Within HSE06 with spin–orbit coupling, hole carriers in BeGeSb$_{2}$ [I$\bar{4}$2d, no. 122] is found to have a (PF/τ)_max (600 K, abs(S) ≥ 100 μV/K) of 14 ×10¹⁰ W/(m K² s) and a (PF/τ)_max (900 K, abs(S) ≥ 100 μV/K) of 32 ×10¹⁰ W/(m K² s). Within HSE06 with spin–orbit coupling, conduction-band electrons in Pd$_{4}$Hf$_{3}$As$_{4}$ [Pm, no. 6] is found to have a (S²σ/τ)_max at T = 300 K of 0.63 ×10¹⁰ W/(m K² s), a (S²σ/τ)_max at T = 600 K of 2.4 ×10¹⁰ W/(m K² s) and a (S²σ/τ)_max at T = 900 K of 4.5 ×10¹⁰ W/(m K² s). Within r²SCAN with spin–orbit coupling, hole carriers in ZnCaGe [P6$_{3}$/mmc, no. 194] (remark: The undoped crystal's own electrons and holes change the coefficient by 10 μV/K or more up to 10²⁰ per cm³ at 300 K, up to 10²⁰ at 600 K and up to 10²⁰ at 900 K, and the second set's often at heavier doping and lower temperature too. Those values, of which some even have their sign reversed, hang on the overlap, and on giving electrons and holes the same relaxation time. r2SCAN can close a real gap. HSE06 gives these bands no gap) is found to have a (S²σ/τ)_max at T = 300 K of 2.1 ×10¹⁰ W/(m K² s), a (S²σ/τ)_max at T = 600 K of 6.0 ×10¹⁰ W/(m K² s) and a (S²σ/τ)_max at T = 900 K of 13 ×10¹⁰ W/(m K² s). Within HSE06 with spin–orbit coupling, electrons in PbTeO3 [P41] is found to have a (S²σ/τ)_max at T = 300 K of 9.8 ×10¹⁰ W/(m K² s), a (S²σ/τ)_max at T = 600 K of 25 ×10¹⁰ W/(m K² s) and a (S²σ/τ)_max at T = 900 K of 38 ×10¹⁰ W/(m K² s).